Formula & Symmetry & Case & Method & Result & measured \\
\hline
Ag1 Pt3 & Pm-3m & at the lattice parameters of Pt$_{3}$Zn & GGA-PBEsol & bulk modulus 313 GPa & - \\
WAs2 & C2/m & - & r²SCAN & mean distance from the W site to its 11 nearest neighbours 2.807 Å & - \\
Hf1 In2 O7 W1 & Cm & - & GGA-PBEsol & volume 16 Å³ per atom & - \\
rock-salt ScN & Fm-3m & - & PET-MAD-S 1.6 (machine-learned potential) & longitudinal speed of sound in a polycrystal 9.934 km/s; transverse speed of sound in a polycrystal 6.263 km/s; elastic Debye temperature 916.4 K & Debye temperature = 721 K \\